DFT results

O₂ on 1/4 ML O/Re(0001) by BEEF-vdW (Quantum ESPRESSO, free layers: 2, k points: 12, layers: 4) (remark: may be unconverged) → WF before O₂ adsorption 5.36 eV